Calculated properties

According to DFT-HSE06, Pt₄NbV₃ (I4/mmm) (on the lattice of Co4NbV3) has a calculated band-gap energy of 0.00 eV.
At the DFT (LDA) level, wurtzite AlN shows a calculated band-gap energy of 4.64 eV. In the lab, AlN (P63mc) shows a band gap of 5.9 eV (wurtzite, 300 K).
According to DFT-HSE06, CdCrSn (P4/nmm) has a calculated band-gap energy of 0.00 eV.
According to DFT-r2SCAN, CsIrSe₂ (R3m) has a calculated band-gap energy of 1.33 eV.
At the DD-r2SCANH level, LuTaO4 (I-4m2) shows a calculated band-gap energy of 5.10 eV.
At the GW (G0W0@HSE06) level, ordered K₀.₅Na₀.₅AuTe (Amm2) (on the lattice of KNaAu2Se2) shows a calculated band-gap energy of 2.20 eV.
At the DSH level, Ba₂LaTaO₆ (C2/m) shows a calculated band-gap energy of 6.32 eV.
According to DFT-HSE06, SnPbGe₂Si₈ (P1) (-1.2% biaxial strain in the (010) plane) has a calculated band-gap energy of 0.64 eV.